{"formula": "wurtzite GaN", "sg": "P63mc", "case": "Li on Ga's site next to P on N's site, charge +1, spin 1/2, about C1 symmetry, nucleus: N with 1 Li at 1.88 Å and 3 Ga at 1.89 to 1.91 Å, 2.94 Å from the atom with the most spin, mean of 2 alike", "xc": "HSE06", "remark": "this charge is never the stable one", "¹⁴N principal hyperfine coupling constant (smallest in magnitude) [MHz]": 8.55, "principal component of A(¹⁴N) with the second-largest magnitude [MHz]": 8.60, "A(¹⁴N) principal value (largest in magnitude) [MHz]": 21.0, "core-polarization contribution to the ¹⁴N isotropic hyperfine coupling constant [MHz]": -3.98}
{"formula": "BN", "sg": "F-43m", "case": "Mg on B's site, charge 0, spin 1/2, about C3v symmetry, nucleus: N with 4 B at 1.56 Å, 4.85 Å from the atom with the most spin, mean of 3 alike", "xc": "HSE06", "¹⁴N principal hyperfine coupling constant (smallest in magnitude) [MHz]": 0.09, "principal component of A(¹⁴N) with the second-largest magnitude [MHz]": 0.11, "A(¹⁴N) principal value (largest in magnitude) [MHz]": 2.44, "core-polarization contribution to the ¹⁴N isotropic hyperfine coupling constant [MHz]": -0.73}
{"formula": "wurtzite AlN", "sg": "P63mc, #186", "case": "Hf_Al–Zr_Al center, charge +1, spin 1/2, about C1 symmetry, nucleus: N with 3 Al at 1.87 to 1.89 Å and 1 Zr at 2.10 Å, 2.1 Å from the atom with the most spin", "xc": "HSE06", "¹⁴N principal hyperfine coupling constant (smallest in magnitude) [MHz]": 6.63, "principal component of A(¹⁴N) with the second-largest magnitude [MHz]": 6.76, "A(¹⁴N) principal value (largest in magnitude) [MHz]": 12.3, "core-polarization contribution to the ¹⁴N isotropic hyperfine coupling constant [MHz]": -1.46}